Computed values

Crystal & Symmetry & Case & Functional & Remark & Activation energy for Hf-vacancy-mediated diffusion at equilibrium under Hf-rich conditions, referenced to the most stable site [eV] & C-rich equilibrium activation enthalpy of diffusion via V_Hf, with its most stable site as the zero of energy [eV] \\
\hline
hafnium carbide & No. 225 & Ag solute, rich limits set by the pure elements or spontaneous vacancies, ignoring other compounds & optB86b-vdW on r2SCAN geometries & the same calculation in r2SCAN missed its lab check; this route is in doubt & 14.83 & 10.58 \\